First-principles data

formula  space group  system  theory  result
titanium tungsten molybdenum sulfide Ti<sub>2</sub>W<sub>2</sub>MoS<sub>10</sub>  -  ultrathin sheet  r²SCAN  ionization potential (IP) 6.2 eV
zinc indium scandium oxide Zn<sub>3</sub>InScO<sub>6</sub>  R3m  lattice parameters set to Zn<sub>3</sub>InAlO<sub>6</sub> values  r2SCAN+D3(BJ)  direction-averaged hole mass m<sub>h</sub> (harmonic mean) 1.124 m0
InGa<sub>2</sub>N<sub>2</sub>Sb  P3m1  -  GGA-PBE  density ρ 6.335 g/cc; mean nearest-neighbour distance 2.147 Å; a-axis lattice constant 3.222 Å; unit-cell parameter c 11.78 Å; average distance from the N site to its 4 nearest neighbors 2.008 Å
iron distannide (FeSn<sub>2</sub>)  P4/mmm  -  MACE-MPA-0 (machine-learned potential)  elastic tensor component C<sub>44</sub> 14.76 GPa; Poisson's ratio from the Hill-averaged bulk and shear moduli 0.285; longitudinal acoustic velocity (polycrystalline average) 3.306 km/s; speed of sound (shear waves, polycrystal) 1.812 km/s; elastic-constant Debye temperature T<sub>D</sub> 219.9 K